Computed values

Ta4Pt5Ge5 (space group I-4), temperature: 900, doping: 20; r2SCAN's bands with HSE06's correction to the gap (with spin-orbit coupling); calculated E_g with SOC (negative values indicate band overlap): 1.60 eV
Bi2PoTe2 (space group C2/m), temperature: 300, doping: 20; r2SCAN meta-GGA; calculated E_g with SOC (negative values indicate band overlap): -0.08 eV